{"compound": "W3Te2SeS3", "space_group": "#8", "method": "r²SCAN+D4", "ΔE_f [eV/atom]": -0.54}
{"compound": "AuLi3Na2S3", "space_group": "#39", "method": "DFT-r2SCAN", "ΔE_f [eV/atom]": -1.20}
{"compound": "CaBeB4H16", "space_group": "#81", "method": "r²SCAN+rVV10", "ΔE_f [eV/atom]": -0.23}
{"compound": "LiScZr2O6", "space_group": "Pmn21", "method": "DFT-r2SCAN", "ΔE_f [eV/atom]": -3.51}
{"compound": "ordered As2Te0.5Se2.5", "space_group": "#2", "method": "r²SCAN+rVV10", "ΔE_f [eV/atom]": -0.11}
{"compound": "Mg2(SO4)(TeO3)", "space_group": "P1", "method": "DFT-r2SCAN", "ΔE_f [eV/atom]": -1.97}
{"compound": "RbCaAgTe2", "space_group": "I-4m2", "method": "HSEsol", "ΔE_f [eV/atom]": -1.11}
{"compound": "HgRa2Ge", "space_group": "#225", "method": "r²SCAN+rVV10", "ΔE_f [eV/atom]": -0.54}
{"compound": "AgBS2", "space_group": "#122", "method": "DFT-PBE", "ΔE_f [eV/atom]": -0.24}
{"compound": "AlNi2Co2Ce", "space_group": "#65", "method": "DFT-r2SCAN", "ΔE_f [eV/atom]": -0.28}
{"compound": "BaNa4O3", "space_group": "#44", "method": "DFT-HSE06", "ΔE_f [eV/atom]": -1.46}
{"compound": "K2Na2O3", "space_group": "#187", "method": "DFT-r2SCAN", "ΔE_f [eV/atom]": -1.18}
{"compound": "BiLuB2O6", "space_group": "#14", "method": "DFT-r2SCAN", "ΔE_f [eV/atom]": -2.52}
{"compound": "ScFeSi2O7", "space_group": "#5", "method": "r²SCAN+U", "ΔE_f [eV/atom]": -2.98}
{"compound": "Be2TaB6", "space_group": "#194", "method": "DFT-r2SCAN", "ΔE_f [eV/atom]": -0.11}
{"compound": "Sr2FeGaO5", "space_group": "Ima2", "method": "DFT-PBEsol", "ΔE_f [eV/atom]": -2.25}